Simulation summary

When Zr4V2C3 [P31m] (on the lattice of Nb4V2C3) is calculated with HSE06, the calculated VBM–CBM gap is 0.00 eV.

When Br<sub>2</sub>Rb [C2/m, no. 12] is calculated with PBEsol, the lowest ω<sub>opt</sub>(Γ) (< 0 if imaginary) is 16.04 1/cm.